DFT results

Crystal	Symmetry	System	Theory	Remark	Result
hydroxylated hexagonal La2O3(0001) surface with 10.0 OH/nm²	-	band of the bend of OH bonded to three La (mixed with the antisymmetric La-O stretch of OH bonded to three La; the 5th highest in wavenumber of 6 such; 6 modes per cell), 1.2 nm² supercell	DFT (PBEsol)	such values missed their lab check in r2SCAN+rVV10; one of several forms of this termination	harmonic band position averaged over modes with intensities as weights 535 cm-1
elementary step Si2H6* → SiH3SiH2* + H* on the Si-precovered (7.6 per nm²) Si-terminated IrSi(011) surface, axes b < a < c	-	1.57 nm² surface supercell	RPBE//rev-vdW-DF2	not checked against measurements	ΔEr (each adsorbed species calculated separately) -0.98 eV
3C-silicon carbide	F-43m	substitutional gold on the silicon site, 3C polytype, charge +2, spin 1/2, about C3v symmetry, nucleus: Si with 4 C at 1.87 to 1.88 Å, 5.03 Å from the atom with the most spin, mean of 3 alike	HSE06 hybrid DFT	the isotropic part lacks core polarization	²⁹Si principal hyperfine coupling constant (smallest in magnitude) -1.19 MHz; ²⁹Si principal hyperfine coupling constant (intermediate in magnitude) -1.57 MHz; silicon-29 hyperfine interaction along the principal axis of strongest coupling -5.26 MHz
CH2CHC adsorbed on Si/Ti-terminated Ti5Si3(0001)	-	-	optB88-vdW//rev-vdW-DF2	the same calculation in rev-vdW-DF2 missed its lab check; the program warned about an electronic state	E_f (vs. CH4(g), H2(g)) 2.06 eV
amorphous SiO2 terminated with free OH groups at 1.4 per nm²	-	etch step (*O)SiF3 + HF(g) + H2O(g) → *OH + H2O(g) + SiF4(g) (HF breaking the last Si-O back bond, with H2O as the proton's relay; once the site has reacted with 2 HF), surface Si with pre-reaction bonds to F of 1.56, 1.57 and 1.58 Å and to O of 1.59 Å, of which the 1.59 Å one breaks, lateral cell area 1.45 nm²	rev-vdW-DF2//r²SCAN+rVV10	not checked against measurements; one patch of a glass that a learned potential made; one site of one small amorphous model; the surface is metastable, as it has a lower form	simultaneous adsorption energy of both reactant molecules (below zero when bound) -1.88 eV
layered hexagonal (held flat) GaN with Ca on 25% of the cation sites and Sn on 25% of the cation sites	-	stress-free, one quasi-random Ga24Ca12Sn12N48 cell	r²SCAN+rVV10	-	effective CN of N 3.7; mean interatomic distance from N to its bonded neighbors 2.075 Å
Cl2 on anatase TiO2(101) after fluorination to 5.2 terminal and 5.2 bridging F per nm²	-	molecular adsorption, coverage 0.86 nm⁻²	r²SCAN+rVV10 in VASP	not checked against measurements	adsorption energy, negative when adsorption is favourable -0.26 eV
bare, unpassivated (-111) surface of the monoclinic polymorph of HfO2	-	Al atom (bonded to O and 2 C, and to O of the surface) of intact adsorbed AlMe2(OiPr), coverage = 0.76/nm2	r²SCAN+rVV10	-	bonded Al–O distance 1.85 Å; smallest bond length d(Al–C) 1.95 Å; max. Al-C bond distance 2.02 Å; adsorbate–surface Al–O bond length 1.77 Å; z coordinate relative to the highest non-hydrogen atom of the slab without adsorbate 1.4 Å
boron arsenide	F-43m	(001)[100] shear loading, all other σij = 0	r2SCAN meta-GGA	-	length of the most stretched B–As bond at 0% shear strain 2.072 Å; length of the most stretched B–As bond at 1.4% shear strain 2.079 Å; length of the most stretched B–As bond at 3.5% shear strain 2.090 Å; length of the most stretched B–As bond at 7% shear strain 2.109 Å; length of the most stretched B–As bond at 10.5% shear strain 2.130 Å; length of the most stretched B–As bond at 14% shear strain 2.153 Å
hafnium carbide	Fm-3m	Re impurity, element-rich limits at μi = μi(pure element) or where a vacancy formation energy reaches zero, other compounds neglected	RPBE on r²SCAN geometries	not checked against measurements	equilibrium interstitial diffusion activation energy Q in the Hf-rich limit, measured from its lowest-energy site 7.88 eV; equilibrium interstitial diffusion activation energy Q in the C-rich limit, measured from its lowest-energy site 9.00 eV
purple plague	Fm-3m	S_{i} migration, resting state: S_Au + kicked-out Au	RPBE on rescaled r²SCAN geometries	not checked against measurements; the lowest interstitial has a host atom off its site, which may take a high barrier to reach; in the undisturbed crystal it would dissolve less, bind to vacancies more strongly and perhaps move faster	3D migration energy barrier Em without zero-point correction 0.55 eV; activation energy for three-dimensional migration including r2SCAN zero-point energy 0.56 eV
baddeleyite (zirconia)	-	defect pair of the oxygen vacancy and substitutional niobium on the zirconium site, charge -1, spin 1, on the O site with 4 Zr at a mean 2.21 Å, about C1 symmetry, nucleus: O with 3 Zr at 2.05 to 2.15 Å, 3.58 Å from the atom with the most spin	r²SCAN on HSE06 geometries	-	¹⁷O CQ -0.61 MHz; Voronoi spin population of the atom 0.031 electrons
AlCl3* → AlCl2* + Cl* on Al/Ni-terminated NiAl(110) with 8.5 preadsorbed CO per nm²	-	0.94 nm² surface supercell	harmonic transition-state theory on rev-vdW-DF2	this method missed its lab check on clean surfaces' barriers; the barrier may be too high, as the path starts above the reactants' lowest state; the saddle has no imaginary mode on a rigid slab; any barrier to entering the layer is left out; may be too fast, as any rise to the separated fragments isn't counted	log₁₀ of the reaction probability per gas-surface collision at 300 °C, without blocking by the layer -4.0
the aqueous conversion of [WO2(C2HO4)(C2O4)(H2O)]⁻ (distorted octahedral, singlet, ligand bound by 3 carboxyl O, protonated at carboxyl O) to [WO(C2O4)2(OH)]⁻ (octahedral, singlet, ligand bound by 4 carboxyl O)	-	balanced by liquid water; ligand, in any protonation state: oxalate	ωB97M-V/SMD//B3LYP-D4 with no outer waters	not checked against measurements	standard Gibbs energy difference (products − reactants) at 25 °C -4.4 kJ mol⁻¹
F interstitial in amorphous In-Ga-Zn-O (In:Ga:Zn = 3:2:1)	-	site average	HSE06 + transition-state theory with r²SCAN prefactors	a learned potential made the glass; not checked against measurements; a lower hop is often missed; one hop doesn't show how mobile it is	log10 ν for the lowest-barrier F move to another site, ν in s⁻¹, q = -1, at 100 °C -0.2; log10 ν for the lowest-barrier F move to another site, ν in s⁻¹, q = -1, at 250 °C 3.6; log10 ν for the lowest-barrier F move to another site, ν in s⁻¹, q = -1, at 400 °C 5.7
wet-etch step in which H3PO4 in water breaks the Ge-O bond of the GeO2 cluster model Ge(OH)3-OGe(OH)3	-	2 additional explicit water molecules, 1 M etchant, associative mechanism	ωB97M-V/SMD//B3LYP-D4	this method missed its lab check	Gibbs free energy of the reactant complex relative to the separated reactants at 25 °C 2.4 kJ mol⁻¹; Gibbs free energy of the first transition state (Ge-O bond formation) relative to the separated reactants at 25 °C 22.1 kJ mol⁻¹; Gibbs free energy at 25 °C of adduct intermediate Int1 referenced to the infinitely separated reactants 15.3 kJ mol⁻¹; ΔG of TS2 vs. separated reactants (H transfer, 25 °C) 35.0 kJ mol⁻¹; G(INT2, adduct) − G(separated reactants) at 25 °C 20.6 kJ mol⁻¹; G(TS3, Ge-O breaking) − ΣG(isolated reactants) at 25 °C 24.4 kJ mol⁻¹
ordered Hf0.5Zr0.5O2	Pc	defect pair of substitutional yttrium on the hafnium site and substitutional tungsten on the hafnium site, ordered alloy, lowest-energy configuration for each charge state	HSE06 hybrid DFT	the supercell may bias an open shell's anisotropy; it may have changed its form; not checked against measurements	(+1/0) charge transition level above the VBM at +2% biaxial strain in the (001) plane 3.430 eV
β-Si3N4(0001) surface with 6.0 NH2/nm² and 6.0 NH/nm²	-	reaction N-Ti(NMe2)3* + NH3 + NH3 → N-Ti(NH2)(NMe2)2* + HNMe2 + NH3 (co-reactant's ligand exchange; following N-H* + Ti(NMe2)4 → N-Ti(NMe2)3* + HNMe2; the grafted Ti is bonded to one NH of the surface), 1.50 nm² surface cell	r²SCAN+rVV10	-	zero-point energy correction to the activation barrier from the adsorbed state -0.11 eV; change in zero-point energy from the separated reactants to the transition state 0.08 eV; zero-point correction to the co-adsorption energy of both molecules before reaction 0.20 eV; vibrational zero-point energy of the separated products relative to the separated reactants 0.07 eV
α-alumina	R-3c	defect pair of substitutional chlorine on the oxygen site and substitutional carbon on the aluminum site, charge +1, spin 1/2, about C1 symmetry, nucleus: Cl with 3 Al at 2.13 to 2.27 Å and 1 C at 2.39 Å, part of the defect, 2.39 Å from the atom with the most spin	r²SCAN on HSE06 geometries	the sign means little, as η is near 1	CQ(³⁵Cl) 10.7 MHz
amorphous In-Ga-Zn oxide (In:Ga:Zn = 3:1:2)	-	In atom (with a share of the trapped electrons; neighbours O at 2.09, 2.14 and 2.19 Å; nearest metal Ga at 3.04 Å; 4.76 Å from the defect) at an O vacancy holding one H (charge -1; as H on metal; the missing O was bonded to 1 In and 2 Zn; nearest metals Zn at 1.8 Å, Zn at 2.0 Å, In at 2.1 Å, In at 3.3 Å and Ga at 3.4 Å)	r2SCAN meta-GGA	a learned potential made the glass; it may ionize in a larger cell; metals trap two of the electrons, and in HSE06 such forms are almost never as stable as charge +1	sphere-projected s population difference for the same atom (defective minus defect-free) 0.17
a-In–Ga–Zn–O with cation ratio In:Ga:Zn = 2:1:2	-	metal atom (of those within 4 Å) whose 1s level changes most at interstitial H (charge +1)	r2SCAN meta-GGA	such values missed their lab check; a learned potential made the glass; some sites aren't minima in HSE06; some sites include a lasting rearrangement of the glass	magnitude of the ⁶⁷Zn quadrupole coupling constant C_Q, averaged over 14 sites where the metal is Zn 21.8 MHz; 14-site minimum of the magnitude of C_Q = eQV_zz/h for Zn-67 where the atom in question is Zn 11.7 MHz; ⁶⁷Zn C_Q magnitude (max of 14 Zn sites) 30.9 MHz; 1σ spread in the magnitude of C_Q(⁶⁷Zn) across 14 Zn sites 5.7 MHz
Al- and P-codoped o-Hf0.5Zr0.5O2 (Pca2₁), Al at 6.25% and P at 6.25% of the cation sublattice	-	stress-free, one Hf14Zr14Al2P2O64 SQS, monodomain, 1 = long axis, 3 = polarization direction with fluorite as the nonpolar reference	r2SCAN meta-GGA	not checked against measurements; functionals disagree widely	33 component of the piezoelectric stress tensor e -1.35 C m⁻²
reactant complex of the gas-phase oxidative addition Ru(cod)(CO)2 + H2O → RuH(cod)(OH)(CO)2	-	singlet; cod: 1,5-cyclooctadiene	ωB97M-V//ωB97X-D3(BJ)	not checked against measurements	enthalpy at 298 K with respect to the infinitely separated reactants -33.2 kJ mol⁻¹
elementary step CH3CH2OH* → CH3CH2O* + H* on the Ir(111) surface precovered by 2.5 Me-amd nm⁻²	-	1.61 nm² cell, Me-amd: N,N'-dimethylacetamidinate	rev-vdW-DF2	-	transition-state O–H bond length for the bond being broken 1.39 Å; imaginary frequency of the transition state (magnitude, rigid slab) 964 cm-1; net QTAIM charge on the adsorbate in the transition state -0.24 e; zero-point vibrational energy correction to the forward reaction barrier -0.19 eV